Ag on W's site in amorphous WN, mean over sites | PBEsol on r²SCAN geometries (remark: not checked against measurements; a learned potential made the glass; only 1 site gave a value; sites were chosen for an easy hop of the host's atom) | vacancy-hop activation energy relative to W self-diffusion (migration barrier difference minus binding energy) -1.24 eV